Simulation summary

Compound & Symmetry & Case & Theory & Remark & Result \\
\hline
tetragonal KSr$_2$Ta$_4$Ru$_8$Sn$_4$ & P4/mmm & - & r2SCAN+rVV10 & - & magnetic moment 0.04 μB per atom \\
TbSnGe & Cmcm & (010) surface & RPBE & - & DFT-RPBE adsorption energy E$_{ads}$ of H -0.09 eV \\
Ca15Ge8SiO32 & P1 & - & r2SCAN & - & formation energy -2.77 eV/atom \\
trigonal Sr$_2$TeBr$_2$ & P$\bar{3}$m1 & - & r2SCAN+rVV10 & - & D$_{calc}$ 4.40 g/cm³; formation energy ΔE$_{cp}$ relative to the most competing phases 29 meV/atom; E$_{coh}$ 4.11 eV/atom \\
triclinic Cu$_{13}$Ta$_3$Nb$_9$O$_{36}$ & P1 & (010) surface plane & r2SCAN & - & specific surface energy 0.67 J/m2 \\
PrRu2Si2 & I4/mmm & - & r2SCAN & - & electrical resistivity of a square nanowire 8 nm wide at 300 K (r2SCAN) 19.6 uOhm cm \\
tetragonal LaRuSiH & P4/nmm & - & r2SCAN & - & mean atomic volume 17.1 Å3/atom \\
Ca2SnO4 & Pbam & (111) surface & RPBE & on (111), next to Ca and O & DFT-RPBE energy of side-by-side H$_2$ dissociation products -0.15 eV \\
SrBe3O4 & P-62c & - & HSE06 & - & calculated minimum direct energy gap 5.73 eV; calculated band-gap energy (incl. SOC) 5.71 eV \\
tetragonal WAl$_2$ & I4/mmm & - & PBEsol & - & D$_{calc}$ 8.71 g/cm³; formation energy ΔE$_{cp}$ relative to the most competing phases 206 meV/atom; D(E$_F$) 0.84 per eV per atom \\
ThFeB4 & Pbam & - & r2SCAN & - & mean atomic volume 10.7 Å3/atom \\
monoclinic Al$_2$VO$_4$(PO$_4$) & C2 & - & r2SCAN & - & shear modulus of elasticity 21 GPa; E 32 GPa \\